Calculated properties

Calculations on hexagonal UCoAl [P-62m] (+1.5% biaxial strain in the (0001) plane) with DFT-PBEsol (remark: doubtful) yield a density of states N(E) averaged over approximately EF ± 0.2 eV of 1.475 states/eV per atom, a maximum local spin moment of 1.026 μ_B and a strain-induced change in total energy of 3.953 meV per atom.

With DFT (LDA), we obtain for tetragonal YPdAl5 [P4/mmm] (-1% uniaxial strain along [100]) a density of states N(E) averaged over approximately EF ± 0.2 eV of 0.322 states/eV per atom.

Calculations on mitrofanovite Pt3Te4 (at 2 GPa) with DFT-r2SCAN yield a density of states N(E) averaged over approximately EF ± 0.2 eV of 0.304 states/eV per atom.

With DFT-PBEsol, we obtain for orthorhombic Hf3GeO [Cmcm] (+2.4% uniaxial strain along [100], other dimensions held) a density of states N(E) averaged over approximately EF ± 0.2 eV of 0.351 states/eV per atom, a strain-induced change in total energy of 7.039 meV per atom and a stress along the uniaxial loading direction (positive for tension) of 5.755 GPa.